wurtzite aluminum nitride, P substituting for N, charge +4, atom: N with 1 P at 1.76 Å and 3 Al at 1.87 to 1.98 Å, 1.8 Å from the defect / DFT (r2SCAN) (remark: metastable, as the same atoms form a lower defect) / net Bader charge on N in the ground state: -2.21 e / shift in the QTAIM atomic charge of N from its value in the defect-free crystal: 0.19 e
bare Ni(111), surface Ni atom (bonded to H and 9 Ni, and to Si of the adsorbate; 0.1 Å above the adsorbate-free surface's top heavy atom; one of 3 alike) beside the adsorbed product of the step SiH4 → SiH3* + H*, coverage 1.20 per nm² / PBEsol ΔSCF on r2SCAN+rVV10 geometries (remark: its lab check passed, but had no case like this; its calibration, in a metal, may not carry over; the product may have lower forms; about the mean of a spin-split line) / EB(Ni 2p3/2) (EF = 0, calibrated to one experimental line): 852.54 eV
cubic diamond (carbon), substitutional In, spin state with total moment 1 μB for defect charge 0 and 0 μB for defect charge -1 / HISS (remark: such values missed their lab check) / relaxation energy in charge state 0, from the equilibrium geometry of charge state -1: 0.20 eV / HR factor, q = 0, starting at the q = -1 geometry: 2.4 / effective vibrational energy ħΩ of the charge 0 state along the 0/-1 configuration coordinate: 83 meV / relaxation energy in charge state -1, from the equilibrium geometry of charge state 0: 0.22 eV / HR factor, q = -1, starting at the q = 0 geometry: 2.4 / effective vibrational energy ħΩ of the charge -1 state along the 0/-1 configuration coordinate: 90 meV
cubic ordered Mg0.125Zn0.875Se (space group #216), interstitial Al, ordered phase of the alloy, optimal growth conditions for incorporation, Al chemical potential -0.07 eV relative to its elemental reference / r2SCAN with HSE06 band edges (remark: a lower state may be missing; the guest may have taken a host atom's site; an unsure finite-size correction; not checked against measurements) / formation energy (charge +3, Fermi level at VBM): -2.19 eV / formation energy ΔEf with the Fermi level at the center of the bandgap: 1.55 eV
wurtzite-type AlN with strontium substituted on 25% and tin on 25% of the cation sites, 0 GPa, Al24Sr12Sn12N48 quasirandom supercell, single configuration, one polar domain / hybrid DFT (HSE06) (remark: the same calculation in r2SCAN+rVV10 missed its lab check) / 33 component of the piezoelectric strain tensor d: 9.5 pm/V / 31 component of the piezoelectric strain tensor d: -3.1 pm/V / 15 component of the piezoelectric strain tensor d: -2.5 pm/V / d33,f with in-plane substrate clamping, along c: 7.14 pm/V
polar orthorhombic (Pca21) Hf0.5Zr0.5O2 with Sc on 3.12% of the cation sites and H on 1.56% of the anion sites, stress-free, one quasi-random Zr16Hf15ScO63H cell / DFT (LDA) (remark: not checked against measurements) / bulk modulus K (VRH): 229 GPa / isotropic aggregate shear modulus, (GV + GR)/2: 113 GPa
4H-silicon carbide, Mg substituting for Si next to a Si antisite on the C site, 4H polytype, charge +3, spin 1/2, on the quasi-cubic site of C and the quasi-cubic site of Si, about Cs symmetry, nucleus: Mg with 3 C at 2.15 to 2.52 Å and 3 Si at 2.37 to 2.39 Å, part of the defect, 2.37 Å from the atom with the most spin / hybrid DFT (HSE06) (remark: the isotropic part lacks core polarization) / ²⁵Mg principal hyperfine coupling constant of smallest magnitude: -0.10 MHz / ²⁵Mg A-tensor eigenvalue ranked second by absolute value: -2.56 MHz / principal value of A(²⁵Mg) with the greatest magnitude: -14.3 MHz
gas-phase Rh(C2H4)2(acac) + GeH4 oxidative addition yielding RhH(C2H4)2(GeH3)(acac), acac: acetylacetonate / transition-state theory with Eckart tunneling on ωB97M-V//ωB97X-D3(BJ) (remark: this method missed its lab check on rates; may be far slower at low pressure) / log10 of the fraction of collisions leading to reaction at 100 °C (high-pressure limit): -9.3 / log10 of the fraction of collisions leading to reaction at 200 °C (high-pressure limit): -8.2 / log10 of the fraction of collisions leading to reaction at 300 °C (high-pressure limit): -7.5 / log10 of the fraction of collisions leading to reaction at 400 °C (high-pressure limit): -7.0
cyclo[CCCHCHCHCH] adsorbed on Si-terminated tetragonal WSi2(112) precovered with 14.5 Si per nm², 1.24 nm² cell / rev-vdW-DF2 (remark: the surface itself rearranges; an adsorbed state may be short-lived; the search may have missed a lower arrangement of the layer) / Bader charge on the adsorbate (net): -1.33 e / change in surface work function after adsorption: -0.43 eV / highest harmonic vibrational frequency of the adsorbate: 3097 cm^-1
amorphous oxide with a metal composition of In:Ga:Zn = 1:4:1, O atom (neighbours Ga at 1.81 Å (which has 4 O), Zn at 1.99 Å (4 O), In at 2.26 Å (5 O); 2.53 Å from the defect) at an O vacancy holding two H (charge 0; as two H on metals; the missing O was bonded to 1 In, 1 Ga and 1 Zn; nearest metals Zn at 2.1 Å, Ga at 2.2 Å, In at 2.6 Å, Ga at 2.8 Å and Zn at 3.1 Å) / DFT (r2SCAN) (remark: such values missed their lab check; a learned potential made the glass) / oxygen-17 quadrupolar coupling C_Q: 3.86 MHz / quadrupolar asymmetry: 0.53
(010) surface of θ (C2/m) Al2O3, water chemical potential of -1.5 eV referenced to the isolated H2O molecule at 0 K, most stable termination found / r2SCAN+rVV10 (remark: this method missed its lab check) / E_surf: 1.75 J/m2
α-cristobalite SiO2(101) with 4.9 single silanols per nm², C atom (in C4H10AlO3; bonded to 3 H and C) of the adsorbed product of the step O-AlEt2* + O3 → O-AlEt(CH2CH2-OOOH)* (earlier: AlEt3 monomer binds at O-H and loses Et as C2H6), coverage 0.61 per nm² / HSE06 ΔSCF on r2SCAN+rVV10 geometries (remark: its lab check passed, but had no case like this; the product may have lower forms) / EB(C 1s) (adsorbate-free surface E_vac = 0, calibrated to one experimental line): 290.06 eV
the gas-phase ligand exchange NbI5 + Al(CH3)2Cl → NbClI4 + Al(CH3)2I / ωB97X-D3(BJ) / ΔrS(298 K, 1 bar): 8.0 J/(mol K) / ΔZPVE from reactants to products: 0.4 kJ mol⁻¹
free-standing β-Ga2O3 (100) slab (C2/m phase) with 6 cation layers, 12.2 × 3.0 × 5.8 Å cell setting, 2×1 lateral supercell, uptake of 5 H2O per 35 Å² of each surface / one-shot HSE06 on r2SCAN+rVV10 orbitals and geometries (remark: the same calculation in r2SCAN+rVV10 missed its lab check) / surface energy γ (mean of both faces, relative to the crystal and free H2O at 0 K): -0.7 J/m2 / reaction energy per H2O taken up by the bare film (negative if exothermic): -0.549 eV
amorphous oxide with a metal composition of In:Ga:Zn = 2:1:3, O atom (bonded to 1 Ga and 2 Zn; 2.86 Å from the defect) at an O vacancy holding two H (charge 0; as two H on metals; the missing O was bonded to 1 Ga and 3 Zn; nearest metals Zn at 1.9 Å, Zn at 2.0 Å, Zn at 2.5 Å, Ga at 3.2 Å and Zn at 3.3 Å) / LAK on r2SCAN geometries (remark: such values missed their lab check; a learned potential made the glass) / oxygen-17 quadrupolar coupling C_Q: 4.43 MHz
monoclinic hafnium oxide (space group #14), Lu substituting for Hf next to W substituting for Hf, most stable configuration of each charge state / hybrid DFT (HSE06) (remark: not checked against measurements) / relaxation volume (charge state -1, electron reservoir at the VBM): 2.6 Å³ / V_rel (q = -1, EF = CBM): 2.5 Å³
β-ZrF4(100) slab with one ZrF4 unit added, reaction Zr(HCOO)4* → Zr(HCOO)4(g) at the added Zr atom (originally bonded to 6 F), A = 1.54 nm² per surface cell / ωB97M-V//r2SCAN+rVV10 (remark: not checked against measurements) / desorption energy (E_des) of the etch product: 3.78 eV
fluorine substituting for oxygen in amorphous gallium zinc oxide with Ga:Zn = 1:5, at an O site with original Zn–O bond lengths of 1.82, 2.05, 2.12 and 2.18 Å / HISS (remark: a learned potential made the glass; not checked against measurements; one site in one model) / Fermi level, counted upwards from the conduction band minimum, at which the ion takes two electrons and parts into a neutral O vacancy and a distant ion (charge +1): -0.06 eV
zinc-blende ZnS, Rh substituting for Zn / DD-RSH-CAM (remark: less sure for a partly filled d or f shell; a charge may not be stable) / trap level Et − Ev (2+/+): 0.11 eV / trap depth Ec − Et (2+/+): 3.98 eV
wurtzite ZnO with Ca on 25% of the cation sites, (0001) film at 0% biaxial strain, one quasi-random Zn36Ca12O48 cell / r2SCAN+rVV10 / average bond distance of Ca to its bonded neighbors: 2.220 Å
beta-silicon nitride, Al substituting for Si next to C substituting for Si, spin state with total moment 0 μB for defect charge -1 and 1 μB for defect charge -2 / DFT (r2SCAN) (remark: the pair isn't bound at some charges; this method missed its lab check) / trap level Et − Ev (-/2-): 3.82 eV / trap depth Ec − Et (-/2-): 1.17 eV
gas-phase dissociation of the weakly bound complex SiH2(PH3)⁻ into SiH(PH3) and H⁻ / ωB97M-V//ωB97X-D3(BJ) (remark: not checked against measurements) / ΔE of dissociation at 0 K: 2.67 eV
an O vacancy with added 2 H near the interface of SiO2 on Si(001) (model 3), 1.8 Å into the amorphous SiO2 from interface 1 / hybrid DFT (HSE06) (remark: one site in one model; its depth differs with its charge) / net spin polarization N↑ − N↓ in charge state 0: 0.00 μ_B
cubic rhodium (Rh) (space group #225), Al impurity on the (111) surface, unreconstructed vicinal (332) surface, close-packed B-type steps (triangular microfacet), terrace width 12.3 Å, Al adatom in an fcc hollow site on the terrace, one per 8.0 Å of step length / DFT (PBEsol) / z − z(unrelaxed terrace): 1.81 Å / shortest Al-Rh interatomic distance: 2.42 Å
clausthalite (lead selenide), Sb substituting for Pb / r2SCAN+rVV10 with HSE06 band edges + a hydrogenic model with r2SCAN's band mass (remark: spin-orbit coupling matters here, and is left out; this method missed its lab check) / trap level Et − Ev (+/0): 0.72 eV / trap depth Ec − Et (+/0): 0.00 eV
Al(Me-amd)I2 adsorbed on Al/Cu-terminated θ-CuAl2(101), Me-amd: N,N'-dimethylacetamidinate / r2SCAN+rVV10//rev-vdW-DF2 (remark: the same calculation in rev-vdW-DF2 missed its lab check) / binding energy to the surface (negative if bound): -1.94 eV / energy of formation from Al(s), CH4(g), NH3(g), HI(g) and H2(g): -0.32 eV
reaction Ni(dmap)2* → Ni(dmap)* + dmap* on Al/Ni-terminated NiAl(110) precovered with 1.2 dmap per nm², 1.64 nm² cell, dmap: 1-dimethylamino-2-propoxide / harmonic transition-state theory on r2SCAN+rVV10//rev-vdW-DF2 (remark: the same calculation in rev-vdW-DF2 missed its lab check on clean surfaces' barriers; the layer has a lower arrangement that the search missed; the search may have missed a lower arrangement of the layer; may be too fast, as any rise to the separated fragments isn't counted; DFT didn't follow the whole path) / log10(kf/s⁻¹) at 200 °C: 12.6 / log10(kf/s⁻¹) at 300 °C: 12.7 / log10(kf/s⁻¹) at 400 °C: 12.9
wurtzite-type Al0.67Sc0.33N with calcium substituted on 4.17% and hafnium on 4.17% of the cation sites, stress-free, Al28Sc16Hf2Ca2N48 SQS supercell, one configuration / DFT (LDA) / open-circuit longitudinal sound velocity along the c axis: 7.80 km/s
HfO2/SiO2 on Si0.75Ge0.25(001) strained to Si, added Cl atom (bonded to 1 Si at 2.07 Å; 1.5 Å into the amorphous SiO2 from the Si0.75Ge0.25/SiO2 interface at the channel's upper face) at a Si dangling bond (backed by two Si and one Ge) with added Cl (charge 0; 0.5 Å into the amorphous SiO2 from the Si0.75Ge0.25/SiO2 interface at the channel's upper face) in a stack / HSE06 ΔSCF (remark: atoms' shifts narrowly missed their lab check; one small model of the interface; the alloy is an ordered stand-in) / Cl 2p3/2 line position on the binding-energy scale (Si0.75Ge0.25 VBM at zero, calibrated to one measured line): 198.67 eV
ordered Hf0.5Zr0.5O2 (space group #7), Mg substituting for Hf next to a vacant O site, polar orthorhombic phase, Hf and Zr in alternate (001) planes, charge +1, spin 1/2, on the O site with 2 Hf and 1 Zr at a mean 2.11 Å, about C1 symmetry, nucleus: O with 1 Mg at 2.06 Å, 2 Zr at 2.10 to 2.23 Å and 1 Hf at 2.21 Å, 2.84 Å from the atom with the most spin / hybrid DFT (HSE06) (remark: this charge is never the stable one) / ¹⁷O principal hyperfine coupling constant (smallest in magnitude): -0.41 MHz / ¹⁷O HFC principal value Aii (second largest in magnitude): -0.46 MHz / ¹⁷O principal hyperfine coupling constant (largest in magnitude): -11.8 MHz / core spin-polarisation contribution to A_iso(¹⁷O): 2.93 MHz
tetragonal lead titanate (space group #99), Nb substituting for Pb / DD-RSH-CAM / shortest Nb–O bond length, q = +3: 1.99 Å / Nb dopant offset from the lattice site at q = +3: 0.34 Å / shortest Nb–O bond length, q = +2: 2.09 Å / Nb dopant offset from the lattice site at q = +2: 0.29 Å / shortest Nb–O bond length, q = +1: 2.11 Å / Nb dopant offset from the lattice site at q = +1: 0.28 Å
the gas-phase addition MoOF4 + N2H4 → Mo(NH2NH)(OH)F4 / ωB97X-D3(BJ) / H–N distance in the product (broken bond): 4.05 Å